Calculated properties

DFT (LDA) predicts that Si_{Sn}× (next to 1 C) in Sn₂Si₄C₃Ge₃ [Pm] (24-atom simulation cell) has an electronic DOS in a window of about ±0.4 eV centered on the Fermi energy of 0.224 states/eV per atom. r²SCAN+D3(BJ) predicts that Ag_{Ta} (6-fold site) in Ta₃B₂ [P4/mbm] (1/24 substitution) has an electronic DOS in a window of about ±0.4 eV centered on the Fermi energy of 0.290 states/eV per atom. DFT (r2SCAN) gives Hf_{Cu}× in Ga₂Cu₂Ni₂TiHf [P4̄m2] (32-atom simulation cell) an electronic DOS in a window of about ±0.4 eV centered on the Fermi energy of 0.414 states/eV per atom. hybrid DFT (HSE06) gives a substitutional vanadium impurity at the Ti site in D019 InTi₃ [P6₃/mmc] (1/18 substitution) an electronic DOS in a window of about ±0.4 eV centered on the Fermi energy of 0.643 states/eV per atom. OFR2 predicts that a neutral C interstitial in NiHfP2 [P4/nmm] (32-atom cell) (remark: doubtful: the average over energy may be far from the value at the Fermi level itself, and can even change the other way) has an electronic DOS in a window of about ±0.4 eV centered on the Fermi energy of 0.405 states/eV per atom. r²SCAN+D3(BJ)-ATM predicts that Sc_{Ca} in RhLa₂CaBa [P2/m] (1/6 substitution) has an electronic DOS in a window of about ±0.4 eV centered on the Fermi energy of 1.000 states/eV per atom. OFR2 gives Pd₂SrAs₄ [I4/mmm] an electronic DOS in a window of about ±0.4 eV centered on the Fermi energy of 0.351 states/eV per atom. r²SCAN+D3(BJ) predicts that Au_{Ag} in phi-In₂Ag (1/8 substitution) has an electronic DOS in a window of about ±0.4 eV centered on the Fermi energy of 0.356 states/eV per atom. r²SCAN+SOC gives Pd_{W} in W (wolfram) [Im3̄m] (1/32 substitution) an electronic DOS in a window of about ±0.4 eV centered on the Fermi energy of 0.446 states/eV per atom. r²SCAN+rVV10 gives VTa₂TiSi₈ [C2] an electronic DOS in a window of about ±0.4 eV centered on the Fermi energy of 0.423 states/eV per atom. r²SCAN+SOC gives v_{Bi}× in BiP (bismuth monophosphide) [P2/m] (32-atom simulation cell) an electronic DOS in a window of about ±0.4 eV centered on the Fermi energy of 0.278 states/eV per atom. DFT (r2SCAN) predicts that PdCo₃Fe₄ [I4/mmm] (remark: doubtful: it relaxed to a cell whose proportions differ from the given one's by over 8%) has an electronic DOS in a window of about ±0.4 eV centered on the Fermi energy of 0.682 states/eV per atom, a spin polarisation in the vicinity of the Fermi level of -61.92 % and a highest spin moment of any atom of 3.171 Bohr magnetons. MS0 gives Zn_{Ni} in L21 AlNi₂Sc (1/16 substitution) an electronic DOS in a window of about ±0.4 eV centered on the Fermi energy of 0.582 states/eV per atom. DFT (r2SCAN) predicts that Pb₃CdZr₅ [P6₃/mcm] has an electronic DOS in a window of about ±0.4 eV centered on the Fermi energy of 0.726 states/eV per atom. hybrid DFT (HSE06) predicts that Cl substituting for Se in Y8SiSe3S4 [R-3m] (1 in 6) has an electronic DOS in a window of about ±0.4 eV centered on the Fermi energy of 0.315 states/eV per atom. hybrid DFT (HSE06) predicts that K_{Ba} in Zn₄Ba₄N [I4/mmm] (1/16 substitution) has an electronic DOS in a window of about ±0.4 eV centered on the Fermi energy of 0.622 states/eV per atom. hybrid DFT (HSE06) predicts that Ru₉Sc₁₈Mg₂₅Ca₂ [Pm] (pair in the far arrangement) has an electronic DOS in a window of about ±0.4 eV centered on the Fermi energy of 0.341 states/eV per atom. r²SCAN-L gives Sn substituting for Ir in IrAl3 [P63/mmc] (25% Sn) an electronic DOS in a window of about ±0.4 eV centered on the Fermi energy of 0.209 states/eV per atom. hybrid DFT (HSE06) predicts that Al substituting for Sc in rock-salt ScSe [Fm-3m] (1 in 16) has an electronic DOS in a window of about ±0.4 eV centered on the Fermi energy of 0.419 states/eV per atom. hybrid DFT (HSE06) predicts that v_{Zr}× (site 1 of 3) in Zr₁₀Si₇ [P3̄1m] (34-atom simulation cell) has an electronic DOS in a window of about ±0.4 eV centered on the Fermi energy of 0.443 states/eV per atom. DFT-PBEsol gives v_{Co}× (14-fold site) in Al₆Ni₃Co₂Ru [I4mm] (24-atom simulation cell) an electronic DOS in a window of about ±0.4 eV centered on the Fermi energy of 0.478 states/eV per atom, a net μ_spin per cell of 0.000 Bohr magnetons and a highest spin moment of any atom of 0.000 Bohr magnetons. BLYP gives v_{Pt}× (next to 2 Ag and 10 Pt) in Ag₃Pt₁₃ [P6̄m2] (48-atom simulation cell) an electronic DOS in a window of about ±0.4 eV centered on the Fermi energy of 1.084 states/eV per atom. HISS predicts that Y substituting for Sc (next to 12 Ga) in Sc3Cu2Ga9 [Immm] (16.7% Y) has an electronic DOS in a window of about ±0.4 eV centered on the Fermi energy of 0.275 states/eV per atom. DFT (r2SCAN) predicts that the (100) surface plane of ZnY₃N [Cmcm] (film thickness 7.0 Å) has an electronic DOS in a window of about ±0.4 eV centered on the Fermi energy of 0.592 states/eV per atom. vdW-DF2 predicts that Pd2Ge [I4/mmm] has an electronic DOS in a window of about ±0.4 eV centered on the Fermi energy of 0.376 states/eV per atom. DFT-PBEsol predicts that Ga₂In₅Te₅Se₂ [Cm] has an electronic DOS in a window of about ±0.4 eV centered on the Fermi energy of 0.410 states/eV per atom. DFT-PBEsol predicts that Zn_{Fe} (site 2 of 3) in CoFe₃ [C2/m] (1/24 substitution) has an electronic DOS in a window of about ±0.4 eV centered on the Fermi energy of 0.765 states/eV per atom, a spin polarisation in the vicinity of the Fermi level of 4.02 %, a net μ_spin per cell of 68.35 Bohr magnetons and a highest spin moment of any atom of 2.584 Bohr magnetons. DFT (r2SCAN) predicts that Co_{Ni} in NiMn₃ [Fmmm] (1/8 substitution) (remark: doubtful) has an electronic DOS in a window of about ±0.4 eV centered on the Fermi energy of 0.615 states/eV per atom, a spin polarisation in the vicinity of the Fermi level of -39.23 %, a net μ_spin per cell of 30.31 Bohr magnetons and a highest spin moment of any atom of 3.805 Bohr magnetons. hybrid DFT (HSE06) gives a neutral Ge vacancy (8-fold site) in Zr5Ge4 [P63/mcm] (36-atom cell) an electronic DOS in a window of about ±0.4 eV centered on the Fermi energy of 0.406 states/eV per atom. OFR2 gives v_{Ti}× in Al₉TaTi₂ [Fmmm] (36-atom simulation cell) an electronic DOS in a window of about ±0.4 eV centered on the Fermi energy of 0.349 states/eV per atom. BEEF-vdW predicts that Zn_{Ni} in Au₃Ni [C2/m] (1/8 substitution) has an electronic DOS in a window of about ±0.4 eV centered on the Fermi energy of 0.613 states/eV per atom. r²SCAN+SOC gives v_{Ru}× (site 5 of 8) in ordered W₀.₇₅Mo₀.₂₅Ru₃ [Pmm2] (32-atom simulation cell) an electronic DOS in a window of about ±0.4 eV centered on the Fermi energy of 0.947 states/eV per atom.